amorphous HfO2 surface with 6.7 F atoms per nm², reaction MoO2Cl2 → MoO2Cl* + Cl* at a full inhibitor layer of butanethiol (bound by BuSH + F* → C4H9S* + HF; 4.2 per nm²), A = 1.19 nm², P = 10 Pa / transition-state theory on rev-vdW-DF2//r2SCAN+rVV10 (remark: not checked against measurements; from a constrained structure, not a true saddle; one patch of a glass that a learned potential made; the slab has a lower form; with estimated vibrations) / log10 of the rate constant of the reaction from the adsorbed state in s⁻¹ (400 °C): 2.8
amorphous SiO2 film surface with an areal OH density of 4.1/nm², reaction C4H11O2Si* + H2O → C4H12O3Si + H* at a full inhibitor layer of butyltrihydroxysilane (bound by Si(nBu)(OH)3 + H* → SiC4H11O2* + H2O; 2.8 per nm²), A = 1.45 nm², P = 10 Pa / transition-state theory on optB88-vdW//r2SCAN+rVV10 (remark: r2SCAN+rVV10 missed its lab check on layers' densities and losses; one patch of a glass that a learned potential made; the slab has a lower form) / log10 of the net rate per site in s⁻¹, ignoring competing reactions (150 °C): -10.7 / log10 of the net rate per site in s⁻¹, ignoring competing reactions (250 °C): -8.7 / log10 of the net rate per site in s⁻¹, ignoring competing reactions (350 °C): -7.3 / log10 of the net rate per site in s⁻¹, ignoring competing reactions (450 °C): -6.3
Mo(110) (clean surface), MoF6 adsorbed on a full inhibitor layer of ethanol (bound by EtOH → C2H5O* + ½ H2; 5.9 per nm²), 1.54 nm² periodic slab model / r2SCAN+rVV10 (remark: the adsorbed precursor is ionized, so this holds only at about one per cell) / shortest distance from the molecule's F to an inhibitor's H: 2.25 Å / height of the precursor's Mo above the undisturbed layer's top heavy atom: 2.0 Å / net Bader charge of the adsorbed molecule: -0.98 e
amorphous Al2O3 with 7.2 OH per nm², carrying the product of O-H* + RuCp2 → O-Ru(C5H5)* + CpH, reaction Ru(C5H5)* + H2 → RuH* + CpH, 1.11 nm² cell / optB88-vdW//r2SCAN+rVV10 (remark: not checked against measurements; one patch of a glass that a learned potential made; the slab has a lower form) / reaction energy (from the separated reactants to the adsorbed products): 0.28 eV / reaction energy (from the separated reactants to the separated products): 3.84 eV / reaction energy (from the separated reactants to the separated products, with the surface annealed): 3.31 eV / desorption energy of the gaseous product: 3.57 eV
AlN(0001), with NH2 on three in four of the top Al atoms and NH3 on the rest, carrying the product of N-H* + Ru(acac)3 → N-Ru(acac)2* + Hacac, reaction Ru(acac)2* + H2 → RuH(acac)* + Hacac, 1.00 nm² periodic slab model / optB88-vdW//r2SCAN+rVV10 (remark: not checked against measurements; the gaseous product is hardly bound there; the polar slab has an unscreened field; the precursor's own reaction is doubtful) / reaction energy (from the separated reactants to the adsorbed products): 0.92 eV
clean TiN(100) surface, reaction [C4H9S]* + GaMe3 → Me* + [C4H9S]GaMe2 (GaMe3 = trimethylgallium) at a full inhibitor layer of butanethiol (bound by BuSH → C4H9S* + ½ H2; 5.6 per nm²), 1.78 nm² periodic slab model / rev-vdW-DF2//r2SCAN+rVV10 (remark: not checked against measurements; in the adsorbed product the ligand only bridges to the surface; the reference layer relaxed to a lower form) / reaction energy (from the separated reactants to the adsorbed products): 1.47 eV
hydroxylated monoclinic ZrO2(-111), with 4.5 bridging OH per nm², carrying the product of Ru(dmbd)(CO)3 → Ru(dmbd)(CO)2* + CO, reaction Ru(dmbd)(CO)2* + H2 → RuH(CO)2(dmbd·H)*, A = 1.33 nm², P = 10 Pa / transition-state theory on ωB97M-V//r2SCAN+rVV10 (remark: not checked against measurements; an unconfirmed saddle; with estimated vibrations) / log10 of the rate constant of the reaction from the adsorbed state in s⁻¹ (250 °C): -1.2
W(110) (clean surface), reaction WF6 → WF5* + F* at a full inhibitor layer of acetic acid (bound by AcOH → C2H3O2* + ½ H2; 7.4 per nm²), less one molecule per cell,, 1.48 nm² periodic slab model / r2SCAN+rVV10 (remark: not checked against measurements; from a constrained structure, not a true saddle; the adsorbed precursor is ionized, so this holds only at about one per cell; the inhibitors move aside, over an unknown barrier) / activation barrier (from the adsorbed state): 2.05 eV
disordered RuO2 layer on Ru(0001), with 3.8 OH per nm² (a model of ruthenium's native oxide), bis(ethylcyclopentadienyl)ruthenium adsorbed on a full inhibitor layer of butanethiol (bound by BuSH + OH* → C4H9S* + H2O; 3.8 per nm²), less one molecule per cell,, 1.57 nm² cell, gas at 10 Pa / transition-state theory on rev-vdW-DF2//r2SCAN+rVV10 (remark: not checked against measurements; its electronic state is in doubt; one patch of a glass that a learned potential made; the reference layer relaxed to a lower form; with estimated vibrations) / log10 of the equilibrium fractional coverage by the intact molecule, ignoring reactions (250 °C): -7.3
a-WO3 surface (4.1 OH nm⁻²) representing the native oxide of tungsten, reaction Ru(chd)(CO)3 → Ru(chd)(CO)2* + CO (Ru(chd)(CO)3 = tricarbonyl(1,3-cyclohexadiene)ruthenium), 1.46 nm² periodic slab model / r2SCAN+rVV10 (remark: this method missed its lab check on barriers; a lower path may exist; one patch of a glass that a learned potential made) / activation barrier (from the adsorbed state): 1.76 eV / transition-state energy (relative to the separated reactants): 0.96 eV
Co(0001) (clean surface), reaction HfCp2Me2 → C12H15Hf* + H* (by C-H scission; HfCp2Me2 = bis(cyclopentadienyl)dimethylhafnium), 0.84 nm² periodic slab model / r2SCAN+rVV10 (remark: this method missed its lab check on barriers; crowded by its periodic images) / activation barrier (from the adsorbed state): 0.35 eV / transition-state energy (relative to the separated reactants): -0.98 eV
H/Si0.5Ge0.5(100)-(2×1) (two H per dimer, one on each atom), Si3H8 adsorbed, 1.22 nm² periodic slab model / rev-vdW-DF2//r2SCAN+rVV10 (remark: not checked against measurements; one random arrangement of the alloy) / molecular adsorption energy (negative if bound): -0.45 eV
amorphous TiO2 with 4.1 OH per nm², carrying the product of Ru(acac)2(CO)2 → Ru(acac)2(CO)* + CO, reaction Ru(acac)2(CO)* + H2 → RuH(acac)(CO)* + Hacac, 1.46 nm² cell, gas at 10 Pa / transition-state theory on HSE06-D3(BJ)//r2SCAN+rVV10 (remark: not checked against measurements; one patch of a glass that a learned potential made) / Arrhenius activation energy of the reaction from the adsorbed state (250 °C): 0.83 eV / log10 of the rate constant of the reaction from the adsorbed state in s⁻¹ (250 °C): 2.0 / log10 of the reaction probability per collision (250 °C): -12.2
amorphous MoO3 with 4.1 OH per nm² (a model of molybdenum's native oxide), reaction Ru(tmm)(CO)3 → Ru(tmm)(CO)2* + CO (Ru(tmm)(CO)3 = tricarbonyl(trimethylenemethane)ruthenium) at a full inhibitor layer of 3-hexyne (bound by hexyne + H* → C6H11*; 2.7 per nm²), less one molecule per cell,, 1.46 nm² cell / r2SCAN+rVV10 (remark: not checked against measurements; an unconfirmed saddle; one patch of a glass that a learned potential made) / shift of the transition-state energy by the inhibitor (inhibited less uninhibited surface, each at its best site): 0.40 eV
OH-terminated wz-CoO(0001), 5.7 bridge-bonded OH per nm², a model for cobalt's native oxide, inhibitor layer of bis(dimethylamino)dimethylsilane (bound by SiMe2(NMe2)2 + H* → SiC4H12N* + C2H7N), surface cell area 1.40 nm², 0.7 molecules nm⁻² / r2SCAN+rVV10 (remark: this form may be reached only by further steps) / highest occupied level of the slab (relative to vacuum): -3.89 eV / lowest unoccupied level of the slab (relative to vacuum): -2.96 eV
amorphous Si2N2O (1.7 NH2/nm², 3.4 OH/nm², 3.4 NH/nm²), tetrakis(tert-butoxo)hafnium adsorbed, A = 1.18 nm², P = 10 Pa / transition-state theory on optB88-vdW//r2SCAN+rVV10 (remark: not checked against measurements; a lower, reacted state exists; crowded by its periodic images; one patch of a glass that a learned potential made; the slab has a lower form) / log10 of the equilibrium fractional coverage by the intact molecule, ignoring reactions (250 °C): -4.0
bare Cu(111), reaction Al(iBu)3 → AlC8H18* + C4H8* + H* (in which further bonds part too; Al(iBu)3 = triisobutylaluminium), 1.48 nm² cell, gas at 10 Pa / transition-state theory on rev-vdW-DF2//r2SCAN+rVV10 (remark: this method missed its lab check on sticking probabilities; a by-product's leaving isn't counted; a lower path may exist; assumes that the H is carried off; other bonds change too) / log10 of the net rate per site in s⁻¹, ignoring competing reactions (150 °C): 3.1 / log10 of the net rate per site in s⁻¹, ignoring competing reactions (250 °C): 3.7 / log10 of the net rate per site in s⁻¹, ignoring competing reactions (350 °C): 2.9 / log10 of the net rate per site in s⁻¹, ignoring competing reactions (450 °C): 2.2
Ru(0001) (clean surface), reaction CoCp2 → Co(C5H5)* + C5H5* (CoCp2 = bis(cyclopentadienyl)cobalt) at a full inhibitor layer of butanethiol (bound by BuSH → C4H9S* + ½ H2; 5.7 per nm²), A = 1.57 nm², P = 10 Pa / transition-state theory on optB88-vdW//r2SCAN+rVV10 (remark: not checked against measurements; from a constrained structure, not a true saddle; the final products' energy is unknown; the inhibitors move aside, over an unknown barrier; with estimated vibrations) / log10 of the net rate per site in s⁻¹, ignoring competing reactions (150 °C): -52.1 / log10 of the net rate per site in s⁻¹, ignoring competing reactions (250 °C): -42.3 / log10 of the net rate per site in s⁻¹, ignoring competing reactions (350 °C): -35.7
β-Si3N4(0001) with 6.0 OH and 6.0 NH per nm², carrying the product of O-H* + MoCp2H2 → O-MoH(C5H5)2* + H2, reaction MoH(C5H5)2* + H2 → MoH2(C5H5)* + CpH, A = 1.50 nm², P = 10 Pa / transition-state theory on rev-vdW-DF2//r2SCAN+rVV10 (remark: not checked against measurements; the slab has a lower form; with estimated vibrations) / log10 of the rate constant of the reaction from the adsorbed state in s⁻¹ (250 °C): -8.1
bare Cu(111) versus 4H-SiC(0001), with one H on each top Si atom, initial uptake of methoxo(methyl)bis(methylcyclopentadienyl)hafnium with no inhibitor, precursor at 10 Pa / transition-state theory on optB88-vdW//r2SCAN+rVV10 (no better than guessing on published processes) (remark: r2SCAN+rVV10 missed its lab check on sticking probabilities; first steps on ideal surfaces, not a film's selectivity; the limits are for a further step that takes 1 s or no time; this approach missed its lab check on selectivity; uptake on Cu(111) may be too high; uptake on H-terminated SiC may be too low) / lower limit of log10 of the uptake rate on Cu(111) over that on H-terminated SiC (150 °C): 14.8 / lower limit of log10 of the uptake rate on Cu(111) over that on H-terminated SiC (250 °C): 11.8 / lower limit of log10 of the uptake rate on Cu(111) over that on H-terminated SiC (350 °C): 9.8 / upper limit of log10 of the uptake rate on Cu(111) over that on H-terminated SiC (150 °C): 23.0 / upper limit of log10 of the uptake rate on Cu(111) over that on H-terminated SiC (250 °C): 18.4 / upper limit of log10 of the uptake rate on Cu(111) over that on H-terminated SiC (350 °C): 15.3
Cl-passivated Si(100)-2×1 with each dimer atom bonded to one Cl, reaction Cl* + Si3H8 → H* + SiH(SiH3)2Cl, A = 1.18 nm², P = 10 Pa / transition-state theory on HSE06-D3(BJ)//r2SCAN+rVV10 (remark: r2SCAN+rVV10 missed its lab check on sticking probabilities; with estimated vibrations) / Arrhenius activation energy of the reaction from the adsorbed state (250 °C): 1.57 eV / log10 of the rate constant of the reaction from the adsorbed state in s⁻¹ (250 °C): -3.8 / log10 of the reverse rate constant in s⁻¹ (250 °C): -2.8 / log10 of the reaction probability per collision (250 °C): -17.0
hydroxyl-covered wurtzite ZnO(0001) (bridging OH coverage 5.6 nm⁻²), reaction O-H* + MoF6 → O-MoF5* + HF (with that O pulled off the surface in the product's settled form), 1.08 nm² periodic slab model / r2SCAN+rVV10 (remark: the polar slab has an unscreened field) / length of the new Mo-O bond in the product: 1.72 Å